Task: estimate the r²SCAN+rVV10 result for the (001) surface of anatase TiO₂, initially clean, following adsorption of 1.6 HCl nm⁻² (1.28 nm² cell) (remark: a rebuilt layer, which a real surface needn't reach; from a provisional projection; the starting surface has a lower form).
Answer: average H–O ICOHP of added H bonded to 1 O -9.24 eV and ICOBI-derived mean bond order of H–O bonds formed by added H having 1 O in the first coordination shell 0.70